{"compound": "amorphous InGaZnO4 quenched at 270 K/ps", "system": "O atom (bonded to 1 In, 2 Ga and 1 Zn; 2.78 Å from the defect) at interstitial H (charge +1; as a hydroxyl; nearest metals Ga at 2.4 Å, Ga at 2.6 Å, In at 2.7 Å, In at 2.8 Å and Ga at 2.9 Å)", "method": "LAK on r²SCAN geometries", "remark": "such values missed their lab check; a learned potential made the glass", "quadrupole coupling C_Q of ¹⁷O [MHz]": 2.45}